Simulation summary

We ran r2SCAN on CaIr2In9 (P6/mmm) and found that its absorptive part of the interband relative permittivity at 0.5 eV is 20, its absorptive part of the interband relative permittivity at 0.75 eV is 23, its absorptive part of the interband relative permittivity at 1 eV is 28, its absorptive part of the interband relative permittivity at 1.25 eV is 34, its absorptive part of the interband relative permittivity at 1.5 eV is 39 and its absorptive part of the interband relative permittivity at 2 eV is 33.
We ran r2SCAN on CeAu₂Cd (Fm-3m) and found that its absorptive part of the interband relative permittivity at 0.5 eV is 66, its absorptive part of the interband relative permittivity at 0.75 eV is 42, its absorptive part of the interband relative permittivity at 1 eV is 28, its absorptive part of the interband relative permittivity at 1.25 eV is 21, its absorptive part of the interband relative permittivity at 1.5 eV is 12 and its absorptive part of the interband relative permittivity at 2 eV is 9.8.
When YRu2Zn2C (P4/mmm) is calculated with r2SCAN, the absorptive part of the interband relative permittivity at 0.5 eV is 25, the absorptive part of the interband relative permittivity at 0.75 eV is 32, the absorptive part of the interband relative permittivity at 1 eV is 38, the absorptive part of the interband relative permittivity at 1.25 eV is 21, the absorptive part of the interband relative permittivity at 1.5 eV is 17 and the absorptive part of the interband relative permittivity at 2 eV is 18.
We ran r2SCAN on Sr₂CuZn₃Ge₄ (P-4m2) and found that its absorptive part of the interband relative permittivity at 0.5 eV is 79, its absorptive part of the interband relative permittivity at 0.75 eV is 34, its absorptive part of the interband relative permittivity at 1 eV is 21, its absorptive part of the interband relative permittivity at 1.25 eV is 12, its absorptive part of the interband relative permittivity at 1.5 eV is 8.4 and its absorptive part of the interband relative permittivity at 2 eV is 13.
We ran r²SCAN+rVV10 on Ba₃PtAs₄ (Immm) and found that its absorptive part of the interband relative permittivity at 0.5 eV is 7.7, its absorptive part of the interband relative permittivity at 0.75 eV is 4.2, its absorptive part of the interband relative permittivity at 1 eV is 4.8, its absorptive part of the interband relative permittivity at 1.25 eV is 5.6, its absorptive part of the interband relative permittivity at 1.5 eV is 7.1 and its absorptive part of the interband relative permittivity at 2 eV is 7.9.
When In₇Sn₅ (Pmm2) is calculated with r2SCAN, the absorptive part of the interband relative permittivity at 0.5 eV is 204, the absorptive part of the interband relative permittivity at 0.75 eV is 95, the absorptive part of the interband relative permittivity at 1 eV is 54, the absorptive part of the interband relative permittivity at 1.25 eV is 46, the absorptive part of the interband relative permittivity at 1.5 eV is 39 and the absorptive part of the interband relative permittivity at 2 eV is 20.
We ran r2SCAN on Mg6GaSn2 (Immm) and found that its absorptive part of the interband relative permittivity at 0.5 eV is 20, its absorptive part of the interband relative permittivity at 0.75 eV is 6.7, its absorptive part of the interband relative permittivity at 1 eV is 2.7, its absorptive part of the interband relative permittivity at 1.25 eV is 1.5, its absorptive part of the interband relative permittivity at 1.5 eV is 1.2 and its absorptive part of the interband relative permittivity at 2 eV is 4.5.
When Pt₇ZnSi₂ (I4/mmm) is calculated with r2SCAN, the absorptive part of the interband relative permittivity at 3 eV is 13 and the absorptive part of the interband relative permittivity at 5 eV is 6.4.
We ran r2SCAN on Rb₃Li₂GaF₉ (P-3m1) and found that its absorptive part of the interband relative permittivity at 0.5 eV is 4.5, its absorptive part of the interband relative permittivity at 0.75 eV is 2.0, its absorptive part of the interband relative permittivity at 1 eV is 0.48, its absorptive part of the interband relative permittivity at 1.25 eV is 0.29, its absorptive part of the interband relative permittivity at 1.5 eV is 0.11 and its absorptive part of the interband relative permittivity at 2 eV is 0.03.
We ran r2SCAN on Ag₂Au₂Sb (P4/mbm) and found that its absorptive part of the interband relative permittivity at 3 eV is 8.5 and its absorptive part of the interband relative permittivity at 5 eV is 4.2.
We ran r2SCAN on SrAlGe₃ (I4mm) and found that its absorptive part of the interband relative permittivity at 3 eV is 22 and its absorptive part of the interband relative permittivity at 5 eV is 6.1.
When Ca₄MgAg (P4/mmm) is calculated with r2SCAN, the absorptive part of the interband relative permittivity at 0.5 eV is 57, the absorptive part of the interband relative permittivity at 0.75 eV is 22, the absorptive part of the interband relative permittivity at 1 eV is 17, the absorptive part of the interband relative permittivity at 1.25 eV is 15, the absorptive part of the interband relative permittivity at 1.5 eV is 9.1 and the absorptive part of the interband relative permittivity at 2 eV is 3.5.
We ran r2SCAN on Ti₃NbZn₂ (P4/mmm) and found that its absorptive part of the interband relative permittivity at 0.5 eV is 73, its absorptive part of the interband relative permittivity at 0.75 eV is 65, its absorptive part of the interband relative permittivity at 1 eV is 42, its absorptive part of the interband relative permittivity at 1.25 eV is 35, its absorptive part of the interband relative permittivity at 1.5 eV is 25 and its absorptive part of the interband relative permittivity at 2 eV is 23.
We ran r2SCAN on Ir₄Ag₂B₃ (Amm2) and found that its absorptive part of the interband relative permittivity at 3 eV is 17 and its absorptive part of the interband relative permittivity at 5 eV is 9.0.
We ran r2SCAN on Y3PdGa3Ge2 (P-62m) and found that its absorptive part of the interband relative permittivity at 3 eV is 20 and its absorptive part of the interband relative permittivity at 5 eV is 8.7.
When ReRh₂Pt₂ (I4/mmm) is calculated with r2SCAN, the absorptive part of the interband relative permittivity at 0.5 eV is 161, the absorptive part of the interband relative permittivity at 0.75 eV is 106, the absorptive part of the interband relative permittivity at 1 eV is 73, the absorptive part of the interband relative permittivity at 1.25 eV is 50, the absorptive part of the interband relative permittivity at 1.5 eV is 41 and the absorptive part of the interband relative permittivity at 2 eV is 35.
We ran r2SCAN on ordered RhIn₀.₂Al₀.₈ (P4/mmm) and found that its absorptive part of the interband relative permittivity at 0.5 eV is 22, its absorptive part of the interband relative permittivity at 0.75 eV is 25, its absorptive part of the interband relative permittivity at 1 eV is 28, its absorptive part of the interband relative permittivity at 1.25 eV is 26, its absorptive part of the interband relative permittivity at 1.5 eV is 22 and its absorptive part of the interband relative permittivity at 2 eV is 15.
When SrSc₂Pt₃ (P4/mmm) is calculated with r2SCAN, the absorptive part of the interband relative permittivity at 0.5 eV is 47, the absorptive part of the interband relative permittivity at 0.75 eV is 19, the absorptive part of the interband relative permittivity at 1 eV is 17, the absorptive part of the interband relative permittivity at 1.25 eV is 21, the absorptive part of the interband relative permittivity at 1.5 eV is 18 and the absorptive part of the interband relative permittivity at 2 eV is 12.
We ran r2SCAN on HfZr₂Pt₉ (P4/mmm) and found that its absorptive part of the interband relative permittivity at 0.5 eV is 0.44, its absorptive part of the interband relative permittivity at 0.75 eV is 2.6, its absorptive part of the interband relative permittivity at 1 eV is 7.5, its absorptive part of the interband relative permittivity at 1.25 eV is 17, its absorptive part of the interband relative permittivity at 1.5 eV is 27 and its absorptive part of the interband relative permittivity at 2 eV is 35.
We ran r2SCAN on TaV₂Ga₂ (P4/mbm) and found that its absorptive part of the interband relative permittivity at 0.5 eV is 45, its absorptive part of the interband relative permittivity at 0.75 eV is 40, its absorptive part of the interband relative permittivity at 1 eV is 34, its absorptive part of the interband relative permittivity at 1.25 eV is 28, its absorptive part of the interband relative permittivity at 1.5 eV is 26 and its absorptive part of the interband relative permittivity at 2 eV is 22.
When ordered Rb₀.₅Na₀.₅In₂ (P6/mmm) is calculated with r2SCAN, the absorptive part of the interband relative permittivity at 3 eV is 9.4 and the absorptive part of the interband relative permittivity at 5 eV is 3.1.
When Y₃Bi₂S (P-3m1) is calculated with r²SCAN+rVV10, the absorptive part of the interband relative permittivity at 3 eV is 11 and the absorptive part of the interband relative permittivity at 5 eV is 8.4.
When Ba₃Au₃Zn₈ (C2/m) is calculated with r2SCAN, the absorptive part of the interband relative permittivity at 0.5 eV is 102, the absorptive part of the interband relative permittivity at 0.75 eV is 64, the absorptive part of the interband relative permittivity at 1 eV is 39, the absorptive part of the interband relative permittivity at 1.25 eV is 29, the absorptive part of the interband relative permittivity at 1.5 eV is 23 and the absorptive part of the interband relative permittivity at 2 eV is 14.
We ran r²SCAN+rVV10 on Y₆BiSb₅ (C2/m) and found that its absorptive part of the interband relative permittivity at 3 eV is 11 and its absorptive part of the interband relative permittivity at 5 eV is 11.
When Sr2MgPd4Ge3 (P-4m2) is calculated with r2SCAN, the absorptive part of the interband relative permittivity at 3 eV is 6.1 and the absorptive part of the interband relative permittivity at 5 eV is 5.3.
We ran r2SCAN on AgBiSn2S4 (P2/m) and found that its absorptive part of the interband relative permittivity at 0.5 eV is 5.5, its absorptive part of the interband relative permittivity at 0.75 eV is 9.8, its absorptive part of the interband relative permittivity at 1 eV is 14, its absorptive part of the interband relative permittivity at 1.25 eV is 21, its absorptive part of the interband relative permittivity at 1.5 eV is 23 and its absorptive part of the interband relative permittivity at 2 eV is 26.
When ZrRhAg2 (I4/mmm) is calculated with r2SCAN, the absorptive part of the interband relative permittivity at 3 eV is 30 and the absorptive part of the interband relative permittivity at 5 eV is 6.3.
When IrCu3Zn (P21/m) is calculated with r2SCAN, the absorptive part of the interband relative permittivity at 0.5 eV is 92, the absorptive part of the interband relative permittivity at 0.75 eV is 53, the absorptive part of the interband relative permittivity at 1 eV is 41, the absorptive part of the interband relative permittivity at 1.25 eV is 32, the absorptive part of the interband relative permittivity at 1.5 eV is 26 and the absorptive part of the interband relative permittivity at 2 eV is 21.
When Hf2Ti3TaN6 (C2/m) is calculated with r2SCAN, the absorptive part of the interband relative permittivity at 3 eV is 2.6 and the absorptive part of the interband relative permittivity at 5 eV is 4.6.
We ran r2SCAN on La₂PtCu₃Ga₄ (P-4m2) and found that its absorptive part of the interband relative permittivity at 3 eV is 6.8 and its absorptive part of the interband relative permittivity at 5 eV is 9.1.
We ran r2SCAN on YPtAu (I4mm) and found that its absorptive part of the interband relative permittivity at 0.5 eV is 15, its absorptive part of the interband relative permittivity at 0.75 eV is 17, its absorptive part of the interband relative permittivity at 1 eV is 20, its absorptive part of the interband relative permittivity at 1.25 eV is 22, its absorptive part of the interband relative permittivity at 1.5 eV is 24 and its absorptive part of the interband relative permittivity at 2 eV is 15.
We ran r2SCAN on TaRh2Ir8 (C2/m) and found that its absorptive part of the interband relative permittivity at 3 eV is 21 and its absorptive part of the interband relative permittivity at 5 eV is 7.9.